- aluminium in Fm-3m, Ru substituting for Al at the unstable stacking fault for 1/6[11-2] slip on (111): DFT (r2SCAN) distance between ruthenium and its closest atom, for Ru on the site nearest the fault plane 2.651 Å, Ru nearest-neighbour distance far from the fault plane 2.739 Å, ΔV_rel at a site remote from the fault plane -7.4 Å³
- cobalt monosilicide in P213, interstitial B: PBEsol + defect scattering theory (remark: not checked against measurements; only the initial slope, as a whole at.% may add far less; may not be converged with the cell's size) residual resistivity per atomic percent in the dilute limit 609 μΩ cm per at.%
- the reaction CH3N(C)CH2CNC* → CH3N(C)CH2C* + CN* on Ni(111): r2SCAN+rVV10//rev-vdW-DF2 (remark: not checked against measurements) reaction energy for separately adsorbed reactants and products -0.54 eV
- Mo(HBr)N* on the Mo/N-terminated β-Mo2N(001) surface: rev-vdW-DF2 net Bader charge of the adsorbate -0.50 e, ΔΦ_ads at an area of 1.08 nm² per adsorbate -0.50 eV, highest harmonic vibrational frequency of the adsorbate 2045 1/cm
- bare W(110), reaction HfCp(NMe2)3 → Hf(C5H5)(NMe2)2* + NMe2* (HfCp(NMe2)3 = (cyclopentadienyl)tris(dimethylamido)hafnium) at a full inhibitor layer of 1-hexyne (bound by BuCCH → C6H9* + ½ H2; 5.4 per nm²), less one molecule per cell,, 1.48 nm² cell: r2SCAN+rVV10 (remark: not checked against measurements; from a constrained structure, not a true saddle) ETS relative to the separated reactants 5.32 eV, reaction barrier from the adsorbed state 5.99 eV, ΔETS = ETS(with inhibitor) − ETS(without inhibitor), best site on each surface 8.29 eV
- bare (001) surface of C54-TiSi2, surface Ti atom (bonded to 8 Si, and to C of the adsorbate; 0.1 Å above the adsorbate-free surface's top heavy atom) beside intact adsorbed HfCp(NMe2)3, coverage = 0.64/nm2: r2SCAN ΔSCF on r2SCAN+rVV10 geometries (remark: its lab check passed, but had no case like this; the thin slab distorts; the surface is metastable, as it has a lower form; partly dissociated, with a bond stretched by over 18%; its calibration, in a metal, may not carry over) Ti 2p3/2 binding energy (referenced to the Fermi level, calibrated to one measured line) 453.98 eV
- loss of one I atom from adsorbed AlH3I to the Cu(111) surface, leaving AlH3* and I*: optB88-vdW//rev-vdW-DF2 (remark: this method puts whole depositions too far uphill; a bond is so stretched that an adsorbate may be little more than its pieces) reaction energy for separately adsorbed reactants and products -0.17 eV
- aqueous Si-N acid hydrolysis of Si(NH2)(OH)2-NH2 (SiN cluster model) with H3O⁺, microsolvated by 3 extra waters, 1 mol/L etchant, associative route, not the most favorable path found: r2SCAN-D4/SMD//B3LYP-D4 (remark: this method missed its lab check; ωB97M-V's Si-N barriers are far below those from measured etch rates) overall free-energy barrier ΔG‡ (25 °C, largest climb from the reactants or any earlier minimum) 31.7 kJ mol⁻¹
- reaction Ru(acac)2(CO)2(g) + 25/2 O2(g) → Ru(s) + 12 CO2(g) + 7 H2O(g), acac: acetylacetonate: rev-vdW-DF2 (remark: this method missed its lab check, putting depositions too far uphill) electronic energy change of the reaction, ΔE -51.24 eV, reaction free energy at 200 °C with each gas at 1 bar -54.41 eV, reaction free energy at 300 °C with each gas at 1 bar -55.10 eV, reaction free energy at 400 °C with each gas at 1 bar -55.79 eV
- free-standing HfO2 slab (parent phase: tetragonal P42/nmc, orientation: (001), cation layers: 4), indexing cell 3.6 Å × 3.6 Å × 5.2 Å, H2O uptake of 2 per 25 Å² per side: r2SCAN+rVV10 (remark: not checked against measurements; the film left that phase as it relaxed, and what it became depends on the search) surface excess energy per unit area relative to the parent crystal and gaseous H2O at 0 K, averaged over both sides -0.257 J/m², total energy referenced to the bulk monoclinic (P21/c) crystal and isolated H2O molecules at T = 0 K 26.0 meV per cation
- gaseous LaCp2(NHMe): PBE0-D3(BJ) dipole moment 1.62 D, HOMO level -5.92 eV, theoretical HOMO-LUMO energy gap 4.75 eV, zero-point energy (ZPE) 575.0 kJ mol⁻¹, S° at T = 298 K 510 J/(mol K), harmonic wavenumber of the strongest infrared band 781 1/cm
- gaseous Pt(MeCp), name: (methylcyclopentadienyl)platinum: ωB97M-V//ωB97X-D3(BJ) (remark: not checked against measurements; includes a large, rough spin-orbit shift) vertical detachment energy of the rearranged anion 1.60 eV
- Pca2₁ Hf0.5Zr0.5O2 with 6.25% Y on cation sites, compensated by vacancies on 1.56% of O sites, zero stress, one Hf15Zr15Y2O63 special quasirandom structure (SQS): DFT (PBEsol) a lattice parameter 5.253 Å, b 5.050 Å, unit-cell edge c 5.084 Å
- isolated slab with 8 metal-atom layers built from bulk P21/c Hf0.5Zr0.5O2 in the (011) orientation, layered order with Hf and Zr each on every other plane, no surface passivation: LDA on r2SCAN+rVV10 geometries (remark: not checked against measurements) E_surf (mean of both faces) 1.76 J/m², ΔE vs. bulk monoclinic (P21/c) 515.3 meV per cation, absolute vacuum-level difference between the two surfaces 0.01 eV
- amorphous Ga-Zn-O with Ga:Zn = 1:5, Zn atom (neighbours O at 1.92, 1.96 and 1.98 Å; nearest metal Zn at 2.64 Å; 2.08 Å from the defect) at an O vacancy (charge +1; the missing O was bonded to 4 Zn; nearest metals Zn at 1.7 Å, Zn at 1.9 Å, Zn at 2.1 Å, Zn at 2.5 Å and Zn at 3.4 Å): LAK on r2SCAN geometries (remark: not checked against measurements; a learned potential made the glass; the isotropic part lacks core polarization; this form is never the stable one in HSE06) Fermi contact term a_iso for ⁶⁷Zn 118 MHz, smallest-magnitude ⁶⁷Zn A-tensor principal component 107 MHz, principal ⁶⁷Zn hyperfine coupling constant of intermediate magnitude 111 MHz, largest-magnitude principal value of the ⁶⁷Zn hyperfine tensor 136 MHz
- anatase (titanium(IV) oxide), Fe replacing Ti, charge -2, spin 2, about D2d symmetry, nucleus: Fe with 6 O at 2.04 to 2.11 Å, part of the defect and with the most spin: hybrid DFT (HSE06) (remark: transition-metal guests' couplings missed their lab check; the orbital term is left out, and may be large) ⁵⁷Fe Fermi contact coupling -22.1 MHz, iron-57 axial hyperfine constant (A∥ − A_iso)/2 5.15 MHz
- rock salt ZnO with Mg on 50% of the cation sites, stress-free, one quasi-random Zn24Mg24O48 cell: DFT (PBEsol) (remark: the same calculation in r2SCAN+rVV10 missed its lab check) energy referenced to the wurtzite polymorph -3.8 meV per formula unit
- extra Cu in BPSG doped at 3 B and 2 P per 14 Si, total charge 0, sample mean over the set of cells: HSE06 on r2SCAN geometries (remark: not checked against measurements; the glass is a bond-switching model) diffusion barrier for 10 Å of travel starting at the global-minimum site 1.10 eV
- cobalt disilicide, (223) surface, fluorite structure, unreconstructed, stoichiometric, vicinal to (111), terraces terminated by a complete Si-Co-Si trilayer, second most stable edge termination in PBEsol at mid-range chemical potentials, lowest-coordinated atom 5-fold Si: LDA on rescaled PBEsol geometries (remark: not checked against measurements) E_surf 2.14 J/m²
- the reaction Sc(Cp)* → Sc(cyclo[CCHCHCHCH])* + H* on Al/Sc-terminated Al3Sc(111): rev-vdW-DF2 (remark: this method puts whole depositions too far uphill) reaction energy for separately adsorbed reactants and products 0.12 eV
- Mo(110), with half a layer of O in threefold hollows (2×1), C atom (bonded to 2 C and O) of intact adsorbed hexafluoroacetylacetone (enol), coverage 0.89 per nm²: r2SCAN on r2SCAN+rVV10 geometries (remark: at best metastable, as a reacted form is lower) Bader atomic charge q(C) in the electronic ground state 0.45 e, Bader charge on C in the core-hole state, including the charge of the hole -0.57 e, adsorbate Bader electron gain in the core-hole state (overstates charge transfer) 0.69
- TiF(OH)2(g) dissociating to TiF(OH)(g) and OH(g): B2GP-PLYP-D3(BJ)//ωB97X-D3(BJ) (remark: not checked against measurements) bond dissociation energy (BDE) at 0 K 5.13 eV
- amorphous In2O3, In atom (bonded to 7 O; 3.72 Å from the defect) at an O vacancy (charge 0; the missing O was bonded to 3 In; nearest metals In at 1.8 Å, In at 1.8 Å, In at 2.5 Å, In at 3.4 Å and In at 3.7 Å): HSE06 on r2SCAN geometries (remark: such values missed their lab check, which had only other elements; a learned potential made the glass) ¹¹⁵In nuclear quadrupole coupling constant (C_Q) -90 MHz
- gas-phase dissociative ionization e⁻ + MgHEt → MgEt⁺ + H + 2 e⁻: PBE0-D3(BJ)//ωB97X-D3(BJ) (remark: not checked against measurements) thermochemical threshold at 0 K 9.23 eV